Calculated properties

lanthanum iodide (R3̄), 2D form, 2L; PBE+D4; electron affinity 3.68 eV
SnGeSi4 (Imm2), (010) surface, 18.0 Å film, hydrogen-capped; HSE06@PBE; electron affinity 3.45 eV
Li₃AlGa₂S₃Se₃ (Cm), (010) slab, 16.5 Å thick film; DFT-PBEsol; electron affinity 4.37 eV
GaAl₂N₃ (gallium aluminum nitride) (Imm2), (010) slab, 4.7 Å thick film; HSE06@PBE; electron affinity 3.52 eV
CsKSe (cesium potassium selenide) (F4̄3m), (110) slab, 14.2 Å thick film; revTPSS; electron affinity 1.36 eV
2H-silver cobalt oxide (P6₃/mmc), (112̄0) slab, 5.8 Å thick film; DFT-r2SCAN; electron affinity 4.35 eV
K₂NaCl₃ (potassium sodium chloride) (I4/mmm), (110) slab, 9.3 Å thick film; DFT-PBE; electron affinity 1.43 eV
Cd₂PCl, (112̄0)-oriented slab, approximately 9 Å thick, indexed in the ordered unit cell, with Bi on the outermost P sites; DFT-PBE; electron affinity 3.98 eV
GaAlN₂ (gallium aluminum nitride) (P3m1), (112̄0) slab, 9.4 Å thick film; PBE+D3; electron affinity 3.46 eV
Ga5PAs2Sb2 (R3m), (11-20) surface, 6.2 Å film; LAK; electron affinity 4.61 eV
InAlPSb (R3m), (11-20) surface, 6.3 Å film; DFT-PBE; electron affinity 4.81 eV
InGaSe2 (R3m), sheet, 2 layers; PBE+D3(BJ) (remark: doubtful); electron affinity 4.31 eV
SnSSe (P6₃mc), 2D form, 3L; LDA+SOC (remark: doubtful); electron affinity 6.18 eV
MgZnO₂ (magnesium zinc oxide) (P4/mmm), (110) slab, 4.3 Å thick film; DFT-PBE; electron affinity 3.48 eV
LuScAlN₃ (lutetium scandium aluminum nitride) (Imm2), (010) slab, 9.0 Å thick film; DFT (LDA); electron affinity 3.42 eV
cadmium chloride (R3̄m), 2D form, 2L; PBEsol+D3; electron affinity 4.35 eV
cadmium oxide (F4̄3m), (110) slab, 5.4 Å thick film; PBE+SOC; electron affinity 4.39 eV
cotunnite-type barium hydride, (100) slab, 16.6 Å thick film; vdW-DF-cx; electron affinity 1.64 eV
aluminum tantalate (P2/c), (001) slab, 9.9 Å thick film; DFT-PBE; electron affinity 3.79 eV
Ga₄AlSb₅ (gallium aluminum antimonide) (Imm2), (100) slab, 8.8 Å thick film; DFT-PBE; electron affinity 3.97 eV
AgCrP₂Se₆ (C2), 2D form, layer number N = 1; DFT-PBE; electron affinity 4.39 eV
Mo2SeS3, sheet; DFT-PBEsol; electron affinity 4.03 eV
GeBiSbS₄ (R3m), 2D form, layer number N = 1; DFT-PBEsol (remark: doubtful); electron affinity 5.10 eV
H₄NF (P6₃mc), (101̄0) slab, 7.5 Å thick film; r2SCAN+D3(BJ); electron affinity 0.66 eV
α-hafnium nitride bromide, 2D form, 2L; rVV10; electron affinity 3.99 eV
In3Ga2P3As2 (Imm2), (010) surface, 4.1 Å film; DFT-PBEsol; electron affinity 3.89 eV
KAgSb₂S₄ (C2), (100) slab, 10.2 Å thick film; PBE+D3; electron affinity 3.53 eV
titanium ditelluride (R3m), 2D form, 2L; rev-vdW-DF2 (remark: doubtful); electron affinity 5.43 eV
WCrO₆ (tungsten chromium oxide) (P4/n), 2D form, layer number N = 1; rev-vdW-DF2; electron affinity 8.58 eV
Al₂PSb (R3m), (112̄0) slab, 12.4 Å thick film; PBE+D3; electron affinity 4.19 eV
In₆As₃SbP₂ (P31m), (101̄0) slab, 19.3 Å thick film; AM05; electron affinity 4.04 eV
aluminium sulfide (R3̄c), (0001) slab, 5.4 Å thick film; DFT-PBEsol; electron affinity 3.99 eV